Simulation summary

compound  system  method  remark  net Ru GPC at 100 °C [atoms/nm²]
ruthenium thermal ALD on the Ru(0001) surface by alternating Ru(CH$_{2}$CHCHCH$_{2}$)(CO)$_{3}$ and NH$_{3}$ pulses  doses: 10 Pa for 2 s then 100 Pa for 10 s, with 5 s purges  a mean-field microkinetic model on r2SCAN+rVV10//rev-vdW-DF2 (worse than guessing on published processes)  this model missed its lab check; the precursor already loosens a ligand as it lands; the model has no sink for the precursor's carbon, so any that stays limits growth; no growth of Ru, with solid C favoured; that may be false, as this functional puts deposition too far uphill; not yet steady  0.00